According to r2SCAN, the (20-1) surface of Ca3LaHfTaO9 (P21/c) has a surface energy of 1.26 J/m2.
According to r2SCAN, BaHg5 (P6/mmm) has a volume of 28.6 Å³/atom.
At the r2SCAN level, LiNi2O4 (Fd-3m) (remark: the magnetic order is undecided) shows a magnetic moment of 0.00 μB/atom.
According to r2SCAN, Nb2H3(313) surface (Fdd2) has a surface energy of 1.15 J/m2.
According to r2SCAN, GeSeS (P-3m1) has a volume of 41.4 Å³/atom.
At the r2SCAN level, silver chromium disulfide(10-17) surface (R3m) shows a surface energy of 0.65 J/m2.
At the r2SCAN level, AgGaGeSiP4(102) surface (I-4) shows a surface energy of 0.79 J/m2.
According to r2SCAN, Ti3C2S (P63/mmc) (spin-orbit: if heavy) has a resistivity at 300 K of a square wire 8 nm wide in r2SCAN, with any correction for spin-orbit coupling of 49.0 μΩ cm.